Calculated properties

When the etch step (*N)2(*NH)Si(OH) + H2O(g) + NH3(g) → (*N)2Si(OH)2···*NH2 + NH3(g) (H2O adding across the Si-N back bond (to *NH), with NH3 as the proton's relay) on β-Si3N4(0001) with 6.0 NH2 and 6.0 NH per nm² (1.50 nm² cell) is calculated with RPBE//r2SCAN+rVV10 (remark: not checked against measurements), the ΔE_ads of the co-adsorbed reactant pair (negative if favorable) is -0.36 eV, the ΣE(isolated products) − ΣE(isolated reactants) is 1.80 eV, the overall reaction energy at the best site identified (reactants and products both separated) is 1.73 eV and the reaction energy before product desorption (relative to isolated reactants) is 1.77 eV.